Simulation summary

MgGeF6 (R-3, No. 148) / DFT (r2SCAN) / incompressibility 31 GPa
Na3MnF6 (P21/c, No. 14) / r2SCAN+U / crystallographic density D_x 3.19 g/cm3 / energy relative to competing phases -1 meV atom⁻¹
CsAg (Fm-3m), (110) surface / r2SCAN+rVV10 / surface energy γ 0.2 J/m^2
Si13C14P(3-1-24) slab (R3, No. 146) / DFT (r2SCAN) / surface energy γ 3.2 J/m^2